First-principles data

an adatom of As on free-standing monolayer 2H-WS2 by rev-vdW-DF2 (remark: not checked against measurements) → formation energy when neutral (from solid As) 2.73 eV
Sb-on-B substitutional defect paired with a neighbouring H adatom in unsupported monolayer h-BN by rev-vdW-DF2 (remark: depends on the cell's size; a lower bound, as the guest's own compounds aren't counted; not checked against measurements) → formation energy when neutral (B-rich, with Sb from solid Sb and H from H2 gas) 5.01 eV, formation energy when neutral (N-rich, with Sb from solid Sb and H from H2 gas) 2.46 eV
Te at the Se site of a free-standing 2H-phase Janus MoSSe monolayer by HSE06 (remark: not checked against measurements) → formation energy when neutral (from solid Te and solid Se) 0.82 eV
OH at an tellurium site in freestanding monolayer 2H-WTe2 by r²SCAN+rVV10 (remark: the same atoms are lower as another defect; not checked against measurements) → formation energy when neutral (from O2 gas, H2 gas and solid Te) -1.43 eV